We ran HSE06 on Ir replacing Zn in wurtzite zinc oxide (charge 0, spin 3/2, about C3v symmetry, nucleus: Zn with 4 O at 1.96 to 1.98 Å, 3.26 Å from the atom with the most spin, mean of 6 alike) (remark: the isotropic part lacks core polarization) and found that its isotropic hyperfine coupling constant of ⁶⁷Zn is -1.40 MHz and its axial hyperfine parameter b(⁶⁷Zn) (where A∥ = a + 2b) is -0.19 MHz. When the Zn-W pair (Zn_Ga–W_In) in IGZO [P2/m] (Ga and Zn ordered in rows, charge 0, spin 1, on the In site with 6 O at a mean 2.19 Å, about Cs symmetry, nucleus: Zn with 4 O at 1.93 to 2.05 Å, 3.56 Å from the atom with the most spin, mean of 2 alike) is calculated with DD-PBE0 on HSE06 geometries (remark: sensitive to the k-mesh; the isotropic part lacks core polarization), the isotropic hyperfine coupling constant of ⁶⁷Zn is 2.69 MHz and the axial hyperfine parameter b(⁶⁷Zn) (where A∥ = a + 2b) is 0.18 MHz. We ran r²SCAN on HSE06 geometries on interstitial Zn in diamond-cubic Ge [Fd-3m] (at the measured lattice, charge +1, spin 1/2, about Td symmetry, nucleus: Zn with 10 Ge at 2.56 to 2.88 Å, part of the defect and with the most spin) (remark: probably depends on the cell's size; the isotropic part lacks core polarization) and found that its isotropic hyperfine coupling constant of ⁶⁷Zn is 833 MHz and its axial hyperfine parameter b(⁶⁷Zn) (where A∥ = a + 2b) is 0.00 MHz. We ran DD-PBE0 on HSE06 geometries on the Zn-Be pair (Zn_Al–Be_Al) in wurtzite aluminum nitride [P6₃mc] (charge -1, spin 1/2, about Cs symmetry, nucleus: Zn with 4 N at 1.96 to 2.24 Å, part of the defect, 2.24 Å from the atom with the most spin) (remark: the isotropic part lacks core polarization) and found that its isotropic hyperfine coupling constant of ⁶⁷Zn is -45.6 MHz and its axial hyperfine parameter b(⁶⁷Zn) (where A∥ = a + 2b) is 8.46 MHz.